First-principles data

rev-vdW-DF2 + harmonic transition-state theory predicts that nitrogen diffusion from below toward the Pt(111) surface (N overlayer of areal density 10.6 nm⁻² (5 atoms per cell), most weakly held atom rising from its optimal site 2.15 to 4.3 Å beneath the surface to its optimal site no more than 2.15 Å beneath it, remainder left adsorbed) (remark: not checked against measurements) has a common logarithm of the first-order rate constant (s⁻¹) at 200 °C of -5.2, a common logarithm of the first-order rate constant (s⁻¹) at 300 °C of -2.0 and a common logarithm of the first-order rate constant (s⁻¹) at 400 °C of 0.3.

ωB97M-V/SMD//B3LYP-D4 predicts that the reaction in water in which HO2⁻ retains its O–O bond while cleaving the Si–O bond of a Si(OSiH3)(OH)2-OH cluster used to model SiO2 (associative pathway, 3 additional explicit waters, etchant concentration 1 mol/L) (remark: this method missed its lab check) has a G(reactant complex) − G(separated reactants) at 25 °C of -16.4 kJ mol⁻¹, a G(TS1) − G(separated reactants) for Si–O formation at 25 °C of 17.5 kJ mol⁻¹, a G_rel of the intermediate (adduct, 25 °C, separated reactants as reference) of 3.7 kJ mol⁻¹, a Gibbs energy of the Si–O cleavage/H-transfer transition state TS2 at 25 °C relative to the reactants at infinite separation of 54.6 kJ mol⁻¹ and a Gibbs energy ΔG of the post-reactive complex relative to the reactants at infinite separation (25 °C) of 3.3 kJ mol⁻¹.